Computed values

## cubic Fe1 Ga1 Mn1 Mo1 [F-43m, No. 216]
WC results
calculated band gap: 0.00 eV